DFT results

Sr2PdSi3 (Fmmm) was studied in DFT (r2SCAN), where its absorption cross section per particle volume (C_abs/V) for a small sphere immersed in water, 400 to 700 nm equals 15 μm²/μm³ and its absorption cross section per particle volume (C_abs/V) for a small sphere immersed in water, 700 to 1350 nm equals 8.3 μm²/μm³.
Within DFT (r2SCAN), tetragonal Mg3RhIn4 (I4/mmm) is found to have a reflectance dip wavelength of 480 nm and a reflectance R(λ_dip) of 65 %.
monoclinic Zn2WO4 (C2/c) was studied in r2SCAN+U, where its m_e* (4° from [001]) equals 0.51 m₀, its m_e*[010] equals 1.6 m₀ and its m_e* (4° from a*) equals 1.9 m₀.
tetragonal Li2PuCl6 (P42/mnm) was studied in r2SCAN shifted to the HSE06 gap, where its calculated absorption threshold measured from the band-gap energy equals 0.19 eV, its direct absorption onset at α = 10 μm⁻¹ equals 4.57 eV, its α_direct at λ = 589 nm equals 0.00 per μm and its ideal solar cell efficiency for a 0.5 μm thick absorber with direct absorption only equals 7.6 %.